At the r²SCAN level, CdCa₃O₄ (No. 139) shows a theoretical density of 4.54 g/cc and a cohesion energy of 5.07 eV atom⁻¹. According to HSE06, MgZrTe2IBr (P3m1) has a theoretical E_gap of 0.0 eV. At the r²SCAN level, NbTi₂ (No. 191) shows a maximum on-site magnetic moment of 0.79 Bohr magnetons, a μ_0M_s of 0.00 T, an abs((N_↑ − N_↓)/(N_↑ + N_↓)) at EF of 0.00 % and an energy gain of the FM state over the most stable alternative spin configuration of -33 meV per magnetic atom. At the HSE06 level, TaNb2B3O12 (I41/amd) shows a net spin moment of 0.0 Bohr magnetons per atom. According to r²SCAN, Al₅BO₅ (No. 143) has a bulk modulus K of 127 GPa. At the G0W0 with the Bethe-Salpeter equation (from r2SCAN) level, C8H8BNF2 (P21) shows a theoretical Eg^opt (G0W0+BSE) of 2.13 eV, a lowest direct exciton energy (G0W0+BSE) of 2.20 eV and a theoretical binding energy of the exciton associated with the optical gap of 1.35 eV. At the r²SCAN level, NiK₂F₆ (No. 186) (temperature: 300) shows a κL along the highest-κ direction at 300 K (r2SCAN, BTE) of 1.00 W m-1 K-1, an average lattice thermal conductivity κL at 300 K without isotope scattering (Boltzmann transport equation, r2SCAN) of 0.94 W m-1 K-1, a fractional four-phonon contribution to the inverse lifetime of heat-carrying phonons at 300 K from Boltzmann transport theory at the r2SCAN level of 20.0 %, a phonon MFP at 50% of cumulative κL at 300 K from the Boltzmann transport equation with r2SCAN of 6.5 nm, a κph,a (300 K, r2SCAN BTE) of 1.00 W m-1 K-1 and a κL along b at 300 K (r2SCAN, phonon BTE) of 1.00 W m-1 K-1. At the DD-RSH-CAM with spin-orbit coupling level, rutile HfO₂ shows a theoretical DD-RSH-CAM direct–fundamental gap difference Eg,dir − Eg of 0.00 eV. At the r2SCAN+rVV10 level, Ga₄CdSb₄Se (No. 160) shows a κL along the highest-κ direction at 300 K (r2SCAN, BTE) of 12.88 W m-1 K-1. At the HSE06 level, Nb₂CaO₆ (No. 147) shows a theoretical E_gap of 5.4 eV. According to r2SCAN+rVV10, In₇Ni₉Se₄ (No. 166) has a theoretical density of 8.22 g/cc, a decomposition energy (negative if stable) of 14 meV per atom, a cohesion energy of 3.99 eV atom⁻¹ and a DOS at the Fermi level of 0.56 per eV per atom. At the r²SCAN level, Pt₂Co₅(112) (No. 12) shows a surface energy σ of 1.9 J/m². According to r²SCAN, TaHf₃C₂N₂(01-18) (No. 166) has a vacuum work function of 2.6 eV. According to HSE06+D3, Sn₂Bi₂TeS₄ (No. 164) has a theoretical E_gap of 0.9 eV. At the r2SCAN+rVV10 level, NaCl-type SnAs shows a net spin moment of 0.0 Bohr magnetons per atom. At the r²SCAN level, the (0001) surface of Ba3La4O9 (R3) (remark: may be polar) shows a surface energy σ of 0.8 J/m². According to r2SCAN+rVV10, Bi3SbSe3 (P21/m) (remark: without spin-orbit coupling) has a theoretical E_gap of 0.6 eV. According to r²SCAN, Ni₄MgH₅ (No. 87) has a theoretical density of 6.47 g/cc, a decomposition energy (negative if stable) of 62 meV per atom, a cohesion energy of 3.26 eV atom⁻¹ and a DOS at the Fermi level of 0.26 per eV per atom. At the Boltzmann equation in r2SCAN, with V's mass set to 181 level, sulvanite-type VCu₃Te₄ (temperature: 300, mass of: V, mass: 181.0) shows a κl,avg (300 K, BTE, r2SCAN, mass of one element modified) of 5.81 W m-1 K-1, a phonon thermal conductivity κph in the highest-κ direction at 300 K, from the Boltzmann equation with r2SCAN and a modified mass for one element of 5.81 W m-1 K-1, a κ_lat along the lowest-conductivity axis (T = 300 K, BTE, r²SCAN, mass of one atomic species changed) of 5.81 W m-1 K-1, a lattice thermal conductivity anisotropy κ_max/κ_min at 300 K with one element's mass changed (BTE, r2SCAN) of 1.00, a mean phonon thermal conductivity of the isotopically pure crystal at 300 K from the Boltzmann transport equation in r2SCAN, with the mass of one element altered of 5.88 W m-1 K-1 and an average phonon linewidth-to-frequency ratio at 300 K from the r2SCAN Boltzmann transport equation with the mass of one element modified of 1.09 %. At the r²SCAN level, Ti₄GeB₄N (No. 194) shows a net spin moment of 0.0 Bohr magnetons per atom. At the r²SCAN level, Ga₂Te(112) (No. 138) shows a surface energy σ of 0.6 J/m². At the r²SCAN level, InPb₂TlSe₄(001) (No. 12) shows a VBM depth below vacuum of 4.3 eV. At the r2SCAN+DMFT at 600 K with a fixed double counting level, Fe₃Mg₂Si₃N₈ (No. 81) (double counting: fixed, bands: r2scan, kelvin: 600) (remark: sensitive to the assumed scattering) shows a S²σ (paramagnetic, DMFT, T = 600 K) of 0.2 μW/(cm K²). According to r2SCAN+rVV10, LiPo4Te3 (P4/nmm) has a formation energy per atom of -0.2 eV atom⁻¹.